Within rev-vdW-DF2, a parallel bilayer of Bi2Se3 in AbCaB BcAbC stacking (stacking written from the bottom layer up, anion sites capitalized) (remark: not checked against measurements; sensitive to the choice of valence shells) is found to have an energy relative to AbCaB CaBcA stacking of 131.84 meV per unit cell and an interlayer spacing between the facing atomic planes of 3.591 Å.
Within r2SCAN+rVV10, a parallel bilayer of Bi2SeTe2 midway between AbCaB CaBcA and AbCaB AbCaB stacking (sites lettered from the bottom, anions in capitals) (remark: not checked against measurements) is found to have an energy relative to AbCaB CaBcA stacking of 32.38 meV per unit cell and an interlayer spacing between the facing atomic planes of 3.344 Å.